DFT results

formula & space group & measured & functional & remark & result \\
\hline
ordered Hg$_{0.8}$Cd$_{0.2}$S & R3m & - & PBEsol & doubtful & κ$_l$,avg (300 K) 1.401 W/(m·K); c-axis lattice thermal conductivity at 300 K 1.027 W/(m·K); average κ$_L$ at 300 K (isotopically pure) 1.409 W/(m·K) \\
wurtzite ZnS & - & ZnS (cubic, F-43m): thermal conductivity 27 W/(m K) (single crystal, undoped); ZnS (phase not stated): thermal conductivity 27 W/(m K) (grade ZnS(m)); ZnS (wurtzite, P63mc): thermal conductivity 27 W/(m K) (in the basal plane) & PET-OMAD-S (machine-learned potential) & - & κ$_l$,avg (300 K) 41.80 W/(m·K); κ$_L$ (⊥ c, 300 K) 41.55 W/(m·K); c-axis lattice thermal conductivity at 300 K 42.30 W/(m·K); average κ$_L$ at 300 K (isotopically pure) 47.76 W/(m·K) \\